Ag₄CdGe₂S₇ in Cc, Cl_S center (site 6 of 7), 1 in 14
functional: HSE
unit-cell parameter a: 17.66 Å
unit cell dimension b: 6.966 Å
unit-cell parameter c: 10.73 Å
average distance from the impurity site to the 4 nearest atoms: 2.781 Å
relative change in volume per atom: 1.922 %

intermetallic W₃Cr₂(1 1 0) slab in P4/mmm, 8.6 Å film
functional: HSE
electronic density of states near the Fermi level (within about 0.2 eV): 0.635 states/eV per atom

Zr6PdTe2 in P31m, neutral Zr vacancy (11-fold site), 27-atom cell, from the pure elements
functional: MACE-MPA-0 (machine-learned potential)
E_f: 1.53 eV

AgBi₂Se₃Cl(0 1 0) slab in P2₁/m, 10.2 Å film
functional: HISS
ionization potential: 5.88 eV